{"formula": "MgScGaO4", "sg": "R3m", "case": "+1.6% biaxial strain in the (0001) plane", "xc": "LDA", "conduction-band effective mass [m_0]": 0.41}
{"formula": "orthorhombic In3PAs2", "sg": "Imm2", "xc": "r2SCAN+rVV10", "conduction-band effective mass [m_0]": 0.03}
{"formula": "triclinic TiGe2S2O4", "sg": "P1", "xc": "PBEsol", "remark": "doubtful", "conduction-band effective mass [m_0]": 4.74}
{"formula": "alpha-quartz SiO2", "case": "+1% strain applied along the [0001] axis", "xc": "PW91", "conduction-band effective mass [m_0]": 0.51, "measured": "SiO2 (amorphous): electron mass 0.5 m_e (film, tunnelling effective mass, thermally grown thin oxide, Fowler-Nordheim tunnelling)"}
{"formula": "tetragonal barium zirconium lead oxide Ba2ZrPbO6", "sg": "P4/mmm", "xc": "r2SCAN", "conduction-band effective mass [m_0]": 0.20}
{"formula": "Al2CS", "sg": "R3m", "case": "-2.4% biaxial strain in the (0001) plane", "xc": "PBE", "conduction-band effective mass [m_0]": 0.33}
{"formula": "c-HfO2", "xc": "PBEsol", "conduction-band effective mass [m_0]": 0.81}
{"formula": "tetragonal calcium iron oxide CaFe2O4", "sg": "I4_1/amd", "xc": "MS2", "conduction-band effective mass [m_0]": 2.43}